{"compound": "a-SiO2 slab with 4.1 surface OH per nm²", "system": "tricarbonyl(trimethylenemethane)ruthenium adsorbed on a full inhibitor layer of pivalic acid (bound by tBuCOOH + OH* → C5H9O2* + H2O; 2.8 per nm²), 1.45 nm² cell", "method": "transition-state theory on optB88-vdW//r²SCAN+rVV10", "remark": "not checked against measurements; one patch of a glass that a learned potential made; the slab has a lower form; with estimated vibrations", "Arrhenius activation energy of molecular desorption (250 °C) [eV]": 0.77, "log10 of the rate constant of molecular desorption in s⁻¹ (150 °C)": 8.3, "log10 of the rate constant of molecular desorption in s⁻¹ (250 °C)": 10.1, "log10 of the rate constant of molecular desorption in s⁻¹ (350 °C)": 11.3}